Formula	System	Functional	Remark	Relaxed depth d of the Cl that remains, measured down from the host's highest atom [Å]	Number of bonds of the slab remaining broken among retained atoms, after relaxation	Bond formation count in the slab between the remaining atoms, after relaxing
Si(100)-(2×1), with one Br on each dimer atom	one impact of a neutral 25 eV Cl atom, incident along the normal, on a line that passes 0.93 Å from Br 2.1 Å above the top and 0.70 Å from Si at the top, slab at 0 K	r²SCAN molecular dynamics	not checked against measurements; one trajectory, not a mean	-1.8	2	2